[Boltzmann equation in r2SCAN+rVV10] GaAl3P4 in P3m1, No. 156, temperature: 300, grain: 20: average κ_L at room temperature (BTE, r2SCAN) = 55.56 W/(m K), 300 K lattice thermal conductivity (LTC) in the lowest-κ direction from r2SCAN Boltzmann transport calculations = 37.60 W/(m K), κ_ph anisotropy ratio (max/min, 300 K, r2SCAN-BTE) = 1.72, mean fractional phonon linewidth at room temperature from r²SCAN Boltzmann transport calculations = 0.43 %, relative coherence contribution to the lattice thermal conductivity at room temperature (BTE, r2SCAN) = 0.13 %, average κ_lat (r2SCAN+vdW, 300 K, grain size 20 nm) = 8 W/(m K)
[Boltzmann equation in r2SCAN] beta-beryllium monoxide, temperature: 300, grain: 20: average κ_L at room temperature (BTE, r2SCAN) = 206.91 W/(m K), 300 K lattice thermal conductivity (LTC) in the lowest-κ direction from r2SCAN Boltzmann transport calculations = 160.13 W/(m K), κ_ph anisotropy ratio (max/min, 300 K, r2SCAN-BTE) = 1.88, mean fractional phonon linewidth at room temperature from r²SCAN Boltzmann transport calculations = 0.28 %, relative coherence contribution to the lattice thermal conductivity at room temperature (BTE, r2SCAN) = 0.24 %, average lattice thermal conductivity at room temperature for a grain size of 20 nm (r2SCAN) = 37.0 W/(m K); vs measured: BeO (wurtzite, P63mc): thermal conductivity = 260 W/(m K)
[Boltzmann equation in r2SCAN] chalcopyrite BeGeN2, temperature: 300: average κ_L at room temperature (BTE, r2SCAN) = 78.85 W/(m K), lowest directional κ_L at room temperature (r2SCAN) = 74.2 W/(m K), κ_ph anisotropy ratio (max/min, 300 K, r2SCAN-BTE) = 1.19, mean fractional phonon linewidth at room temperature from r²SCAN Boltzmann transport calculations = 0.23 %, relative coherence contribution to the lattice thermal conductivity at room temperature (BTE, r2SCAN) = 0.39 %
[Boltzmann equation in r2SCAN] BaPbHf2(BO3)4 in R-3, temperature: 300: average κ_L at room temperature (BTE, r2SCAN) = 1.81 W/(m K), 300 K lattice thermal conductivity (LTC) in the lowest-κ direction from r2SCAN Boltzmann transport calculations = 1.27 W/(m K), κ_ph anisotropy ratio (max/min, 300 K, r2SCAN-BTE) = 1.65, mean phonon Γ/ω (r2SCAN, 300 K) = 3.5 %, relative coherence contribution to the lattice thermal conductivity at room temperature (BTE, r2SCAN) = 24.55 %
[Boltzmann equation in r2SCAN+rVV10] Ge2SeS in R3m, No. 160, temperature: 300: average κ_L at room temperature (BTE, r2SCAN) = 5.23 W/(m K), 300 K lattice thermal conductivity (LTC) in the lowest-κ direction from r2SCAN Boltzmann transport calculations = 1.20 W/(m K), κ_ph anisotropy ratio (max/min, 300 K, r2SCAN-BTE) = 6.05, mean fractional phonon linewidth at room temperature from r²SCAN Boltzmann transport calculations = 2.10 %, relative coherence contribution to the lattice thermal conductivity at room temperature (BTE, r2SCAN) = 2.00 %
[Boltzmann equation in r2SCAN] RbAlSi7P2 in P2_1/m, No. 11, temperature: 300: average κ_L at room temperature (BTE, r2SCAN) = 11.51 W/(m K), lowest directional κ_L at room temperature (r2SCAN) = 2.82 W/(m K), r2SCAN anisotropy ratio (max/min) of the lattice thermal conductivity κ_L at room temperature = 6.1, mean phonon Γ/ω (r2SCAN, 300 K) = 0.6 %, relative coherence contribution to the lattice thermal conductivity at room temperature (BTE, r2SCAN) = 2.33 %
[Boltzmann equation in r2SCAN] ZnBe4Te5 in I-4, No. 82, temperature: 300, grain: 20: average κ_L at room temperature (BTE, r2SCAN) = 22.63 W/(m K), 300 K lattice thermal conductivity (LTC) in the lowest-κ direction from r2SCAN Boltzmann transport calculations = 22.32 W/(m K), κ_ph anisotropy ratio (max/min, 300 K, r2SCAN-BTE) = 1.02, mean fractional phonon linewidth at room temperature from r²SCAN Boltzmann transport calculations = 0.47 %, relative coherence contribution to the lattice thermal conductivity at room temperature (BTE, r2SCAN) = 0.39 %, average lattice thermal conductivity at room temperature for a grain size of 20 nm (r2SCAN) = 3.8 W/(m K)
[Boltzmann equation in r2SCAN+rVV10] Li2BaS2 in I4/mmm, No. 139, temperature: 300: average κ_L at room temperature (BTE, r2SCAN) = 4.77 W/(m K), 300 K lattice thermal conductivity (LTC) in the lowest-κ direction from r2SCAN Boltzmann transport calculations = 4.10 W/(m K), κ_ph anisotropy ratio (max/min, 300 K, r2SCAN-BTE) = 1.24, r2SCAN+vdW average phonon linewidth-to-frequency ratio at room temperature = 2.4 %, relative coherence contribution to the lattice thermal conductivity at room temperature (BTE, r2SCAN) = 3.10 %
[Boltzmann equation in r2SCAN] Ba4Pb2Mg11F34 in P-1, temperature: 300: average κ_L at room temperature (BTE, r2SCAN) = 1.57 W/(m K), 300 K lattice thermal conductivity (LTC) in the lowest-κ direction from r2SCAN Boltzmann transport calculations = 1.45 W/(m K), κ_ph anisotropy ratio (max/min, 300 K, r2SCAN-BTE) = 1.17, mean phonon Γ/ω (r2SCAN, 300 K) = 3.5 %, relative coherence contribution to the lattice thermal conductivity at room temperature (BTE, r2SCAN) = 45.76 %
[Boltzmann equation in r2SCAN] Ag2ZnSnO4 in P2/m, No. 10, temperature: 300, grain: 50: average κ_L at room temperature (BTE, r2SCAN) = 10.07 W/(m K), 300 K lattice thermal conductivity (LTC) in the lowest-κ direction from r2SCAN Boltzmann transport calculations = 5.72 W/(m K), κ_ph anisotropy ratio (max/min, 300 K, r2SCAN-BTE) = 2.94, mean fractional phonon linewidth at room temperature from r²SCAN Boltzmann transport calculations = 2.61 %, relative coherence contribution to the lattice thermal conductivity at room temperature (BTE, r2SCAN) = 2.47 %, average lattice thermal conductivity at room temperature for a grain size of 50 nm (r2SCAN) = 4.8 W/(m K)
[Boltzmann equation in r2SCAN] Zn11SiSb9As in P1, No. 1, temperature: 300: average κ_L at room temperature (BTE, r2SCAN) = 1.64 W/(m K), 300 K lattice thermal conductivity (LTC) in the lowest-κ direction from r2SCAN Boltzmann transport calculations = 1.46 W/(m K), κ_ph anisotropy ratio (max/min, 300 K, r2SCAN-BTE) = 1.26, mean fractional phonon linewidth at room temperature from r²SCAN Boltzmann transport calculations = 5.02 %, relative coherence contribution to the lattice thermal conductivity at room temperature (BTE, r2SCAN) = 12.90 %
[Boltzmann equation in r2SCAN] ZnBPO in R3m, No. 160, temperature: 300, grain: 20: average κ_L at room temperature (BTE, r2SCAN) = 28.70 W/(m K), 300 K lattice thermal conductivity (LTC) in the lowest-κ direction from r2SCAN Boltzmann transport calculations = 26.65 W/(m K), κ_ph anisotropy ratio (max/min, 300 K, r2SCAN-BTE) = 1.12, mean fractional phonon linewidth at room temperature from r²SCAN Boltzmann transport calculations = 1.06 %, relative coherence contribution to the lattice thermal conductivity at room temperature (BTE, r2SCAN) = 0.57 %, average lattice thermal conductivity at room temperature for a grain size of 20 nm (r2SCAN) = 7.4 W/(m K)
[Boltzmann equation in r2SCAN] Cd2SeS in P-4m2, No. 115, temperature: 300: average κ_L at room temperature (BTE, r2SCAN) = 8.97 W/(m K), 300 K lattice thermal conductivity (LTC) in the lowest-κ direction from r2SCAN Boltzmann transport calculations = 8.84 W/(m K), κ_ph anisotropy ratio (max/min, 300 K, r2SCAN-BTE) = 1.02, mean phonon Γ/ω (r2SCAN, 300 K) = 2.3 %, relative coherence contribution to the lattice thermal conductivity at room temperature (BTE, r2SCAN) = 0.62 %
[Boltzmann equation in r2SCAN] KYMg4S6 in R-3m, No. 166, temperature: 300: average κ_L at room temperature (BTE, r2SCAN) = 9.12 W/(m K), lowest directional κ_L at room temperature (r2SCAN) = 3.25 W/(m K), r2SCAN anisotropy ratio (max/min) of the lattice thermal conductivity κ_L at room temperature = 3.7, mean phonon Γ/ω (r2SCAN, 300 K) = 1.0 %, relative coherence contribution to the lattice thermal conductivity at room temperature (BTE, r2SCAN) = 1.78 %
[Boltzmann equation in r2SCAN+rVV10] AuSbTe in C2/c, No. 15, temperature: 300: average κ_L at room temperature (BTE, r2SCAN) = 2.43 W/(m K), 300 K lattice thermal conductivity (LTC) in the lowest-κ direction from r2SCAN Boltzmann transport calculations = 1.35 W/(m K), κ_ph anisotropy ratio (max/min, 300 K, r2SCAN-BTE) = 2.51, mean fractional phonon linewidth at room temperature from r²SCAN Boltzmann transport calculations = 1.10 %, relative coherence contribution to the lattice thermal conductivity at room temperature (BTE, r2SCAN) = 3.00 %
[Boltzmann equation in r2SCAN] AlN in Fm-3m, temperature: 300, grain: 20: average κ_L at room temperature (BTE, r2SCAN) = 75.25 W/(m K), 300 K lattice thermal conductivity (LTC) in the lowest-κ direction from r2SCAN Boltzmann transport calculations = 75.25 W/(m K), κ_ph anisotropy ratio (max/min, 300 K, r2SCAN-BTE) = 1.00, mean fractional phonon linewidth at room temperature from r²SCAN Boltzmann transport calculations = 0.81 %, relative coherence contribution to the lattice thermal conductivity at room temperature (BTE, r2SCAN) = 0.81 %, average lattice thermal conductivity at room temperature for a grain size of 20 nm (r2SCAN) = 22.6 W/(m K); vs measured: AlN (phase not stated): thermal conductivity = 180 W/(m K) (ceramic, sintered with 8% Y2O3, yttrium aluminate second phase)
[Boltzmann equation in r2SCAN] YAl(BO3)2 in R-3, No. 148, temperature: 300: average κ_L at room temperature (BTE, r2SCAN) = 11.63 W/(m K), 300 K lattice thermal conductivity (LTC) in the lowest-κ direction from r2SCAN Boltzmann transport calculations = 9.87 W/(m K), κ_ph anisotropy ratio (max/min, 300 K, r2SCAN-BTE) = 1.27, mean fractional phonon linewidth at room temperature from r²SCAN Boltzmann transport calculations = 1.33 %, relative coherence contribution to the lattice thermal conductivity at room temperature (BTE, r2SCAN) = 3.21 %
[Boltzmann equation in r2SCAN+rVV10] Bi2SnTe4 in R-3m, No. 166, temperature: 300: average κ_L at room temperature (BTE, r2SCAN) = 1.32 W/(m K), 300 K lattice thermal conductivity (LTC) in the lowest-κ direction from r2SCAN Boltzmann transport calculations = 0.59 W/(m K), κ_ph anisotropy ratio (max/min, 300 K, r2SCAN-BTE) = 2.86, mean fractional phonon linewidth at room temperature from r²SCAN Boltzmann transport calculations = 2.78 %, relative coherence contribution to the lattice thermal conductivity at room temperature (BTE, r2SCAN) = 10.63 %
[Boltzmann equation in r2SCAN+rVV10] WMoSeS3 in P3m1, No. 156, temperature: 300: average κ_L at room temperature (BTE, r2SCAN) = 70.92 W/(m K), 300 K lattice thermal conductivity (LTC) in the lowest-κ direction from r2SCAN Boltzmann transport calculations = 1.05 W/(m K), κ_lat anisotropy (most conductive over least conductive direction) at room temperature in r2SCAN with a dispersion correction = 100.5, r2SCAN+vdW average phonon linewidth-to-frequency ratio at room temperature = 0.2 %, relative coherence contribution to the lattice thermal conductivity at room temperature (BTE, r2SCAN) = 0.09 %
[Boltzmann equation in r2SCAN] HgBe4Te4 in R3m, temperature: 300: average κ_L at room temperature (BTE, r2SCAN) = 12.73 W/(m K), lowest directional κ_L at room temperature (r2SCAN) = 3.98 W/(m K), r2SCAN anisotropy ratio (max/min) of the lattice thermal conductivity κ_L at room temperature = 4.3, mean phonon Γ/ω (r2SCAN, 300 K) = 0.5 %, relative coherence contribution to the lattice thermal conductivity at room temperature (BTE, r2SCAN) = 0.57 %
[Boltzmann equation in r2SCAN] SrAl13Bi3Sb10Te in P3m1, No. 156, temperature: 300: average κ_L at room temperature (BTE, r2SCAN) = 12.53 W/(m K), mean fractional phonon linewidth at room temperature from r²SCAN Boltzmann transport calculations = 0.34 %, relative coherence contribution to the lattice thermal conductivity at room temperature (BTE, r2SCAN) = 1.82 %
[Boltzmann equation in r2SCAN] TmHO in Pnma, temperature: 300: average κ_L at room temperature (BTE, r2SCAN) = 16.41 W/(m K), lowest directional κ_L at room temperature (r2SCAN) = 14.7 W/(m K), κ_ph anisotropy ratio (max/min, 300 K, r2SCAN-BTE) = 1.19, mean fractional phonon linewidth at room temperature from r²SCAN Boltzmann transport calculations = 1.49 %, relative coherence contribution to the lattice thermal conductivity at room temperature (BTE, r2SCAN) = 1.12 %
[Boltzmann equation in r2SCAN+rVV10] Cs3AsTe4 in Pnma, temperature: 300: average κ_L at room temperature (BTE, r2SCAN) = 0.27 W/(m K), 300 K lattice thermal conductivity (LTC) in the lowest-κ direction from r2SCAN Boltzmann transport calculations = 0.22 W/(m K), κ_ph anisotropy ratio (max/min, 300 K, r2SCAN-BTE) = 1.64, r2SCAN+vdW average phonon linewidth-to-frequency ratio at room temperature = 7.2 %, relative coherence contribution to the lattice thermal conductivity at room temperature (dispersion-corrected r2SCAN) = 46 %
[Boltzmann equation in r2SCAN+rVV10] La2YAlTe6 in Cmc2_1, No. 36, temperature: 300: average κ_L at room temperature (BTE, r2SCAN) = 1.32 W/(m K), 300 K lattice thermal conductivity (LTC) in the lowest-κ direction from r2SCAN Boltzmann transport calculations = 1.14 W/(m K), κ_ph anisotropy ratio (max/min, 300 K, r2SCAN-BTE) = 1.26, mean fractional phonon linewidth at room temperature from r²SCAN Boltzmann transport calculations = 1.39 %, relative coherence contribution to the lattice thermal conductivity at room temperature (BTE, r2SCAN) = 9.37 %